B1 AlN
functional: PBEsol
highest Gamma-point phonon wavenumber of the calculated cell: 709.5 cm-1

In2Ga4PSbAs4 (space group Pm)
functional: SevenNet-l3i5 (machine-learned potential)
isotropic shear modulus μ (Hill approximation): 27.22 GPa
Young's modulus E in the Hill approximation: 69.67 GPa
highest Gamma-point phonon wavenumber of the calculated cell: 330.8 cm-1
mixing energy relative to In2Ga4PAs5 and In2Ga4PSb5 in the Pm structure: 6.713 meV atom⁻¹
Hill-averaged Poisson ratio: 0.280
empirical Vickers hardness estimate: 4.110 GPa

RuRhCoAl3 (space group Amm2)
functional: PBE
average DOS within approximately ±0.4 eV of the Fermi level: 0.336 states/eV per atom

InGaAl3As5 (space group No. 160), point defect Zn_{Al} (site 3 of 3), site fraction 1/12
functional: PET-OMAD-S (machine-learned potential)
substitutional energy: 0.81 eV

Sn3GeTe2Se2 (space group No. 8)
functional: WC
remark: doubtful: it includes the strain energy of another functional's geometry
mixing energy relative to Sn3GeTe4 and Sn3GeSe4 in the R3m structure: 16.85 meV atom⁻¹

FePd (space group R-3m), (11-20) surface, 5.4 Å film
functional: SevenNet-l3i5 (machine-learned potential)
surface energy per unit area: 1.59 J/m²

Ga2SeS (space group No. 186), ultrathin sheet, layer count 1
functional: HSE06@PBE
calculated bandgap: 3.11 eV

HfZr3O8 (space group No. 1), point defect Hf_{Zr}^× (site 3 of 3), calculated in a cell of 36 atoms
functional: PBE
mean outward relaxation of the nearest neighbours around the defect: -0.009 Å
largest displacement of a host atom: 0.016 Å

Zn8Se2Te3S3 (space group Pm)
functional: PET-MAD-S 1.6 (machine-learned potential)
isotropic shear modulus μ (Hill approximation): 28.91 GPa
Young's modulus E in the Hill approximation: 74.55 GPa
highest Gamma-point phonon wavenumber of the calculated cell: 293.3 cm-1
mixing energy relative to Zn4SeTe3 and Zn4SeS3 in the R3m structure: 33.70 meV atom⁻¹
Hill-averaged Poisson ratio: 0.289
polycrystalline longitudinal sound velocity: 4.367 km s⁻¹

MnReGe2 (space group No. 4), (001) surface, 9.6 Å thick film
functional: PBEsol
average nearest-neighbor distance: 2.390 Å
slab thickness d between the centres of the outermost atoms: 9.641 Å
shortest interatomic distance: 2.208 Å

PtPBr (space group No. 156), ultrathin sheet, 2 ML
functional: PBE+D3(BJ)
calculated bandgap: 0.81 eV

Al4SiO8 (space group No. 12), point defect v_{O}^× (next to 3 Al), calculated in a cell of 26 atoms
functional: PBEsol
mean outward relaxation of the nearest neighbours around the defect: -0.054 Å
largest displacement of a host atom: 0.156 Å

BaZnOS (space group No. 63), (100) surface, 3.9 Å thick film
functional: PBEsol
surface energy per unit area: 0.53 J/m²

rutile SnO2 (space group No. 136), point defect v_{Sn}^×, 24-atom cell, O-rich growth conditions
functional: PBEsol
remark: doubtful
defect formation enthalpy ΔHf: 7.10 eV

Pt2Si3C3Sn2 (space group P3m1), neutral C vacancy (next to 3 Si), 40-atom cell
functional: PBEsol
mean outward relaxation of the nearest neighbours around the defect: 0.112 Å
largest displacement of a host atom: 0.548 Å

InGaAlAs3 (space group No. 44), (100) surface, 4.2 Å thick film
functional: PBE
ionization potential: 5.18 eV